C₃₂H₃₂N₂O₄Zn in C2, No. 5; r2SCAN+rVV10; closest H–C contact distance: 1.08 Å; closest N–C contact distance: 1.29 Å; closest C–O contact distance: 1.30 Å; shortest C–C bond length: 1.38 Å; closest Zn–O contact distance: 1.93 Å
La₂PPd₂Si in P6̄m2, No. 187; DFT-r2SCAN; interband imaginary permittivity ε″ at 3 eV: 9.5; interband imaginary permittivity ε″ at 5 eV: 7.7
Br₆Li₃Lu in C2, No. 5; r2SCAN+rVV10; calculated E_g: 4.9 eV
Au₂Ca₅Ga₂ in Cmce, No. 64; DFT-r2SCAN; real permittivity ε′ at 633 nm: -7.4; imaginary part of the dielectric function at 633 nm: 15
Mn₅Sn in Cmmm, No. 65; r2SCAN + SOC; magnetocrystalline anisotropy energy per unit volume: 0.19 MJ/m³; magnetocrystalline anisotropy energy: 0.023 meV per magnetic atom
NpO₆TiTl in P312, No. 149; r2SCAN shifted to the HSE06 gap + SOC; zero-frequency electronic refractive index: 2.24; clamped-ion dielectric permittivity ε(∞): 5.03; 589 nm refractive index: 2.53; long-wavelength birefringence: 0.181; Δn at 589 nm: 0.111; threshold energy for direct absorption of 1 per micrometer: 2.10 eV
Fe2Rh9Pd in P4/mmm; DFT-r2SCAN; PDOS(E_F) of iron 3d orbitals per eV per atom of Fe: 0.45; PDOS(E_F) of rhodium 4d orbitals per eV per atom of Rh: 1.19; PDOS(E_F) of palladium 4d orbitals per eV per atom of Pd: 1.21
CsRbS₂ in Pnma, No. 62; r2SCAN+rVV10; energy offset between the first and second valence bands: 0.00 eV
InIrRhZr in F4̄3m, No. 216; DFT-r2SCAN; magnetisation μ_0M: 0.088 T; spin polarization at the Fermi level: -25 %
GeNi₂Pt₆ in C2/m, No. 12; DFT-r2SCAN; mean net atomic charge of Ni from Bader analysis: 0.49 e; mean net atomic charge of Pt from Bader analysis: -0.30 e; mean net atomic charge of Ge from Bader analysis: 0.84 e
BaPd₂Zn₂ in Fddd, No. 70; DFT-r2SCAN; reflectivity for light of wavelength 450 nm: 44 %; reflectivity for light of wavelength 550 nm: 53 %; reflectivity for light of wavelength 633 nm: 58 %; reflectivity for light of wavelength 650 nm: 59 %
Sc4FeGa12 in Im-3m; DFT-r2SCAN; interband imaginary permittivity ε″ at 3 eV: 17; interband imaginary permittivity ε″ at 5 eV: 11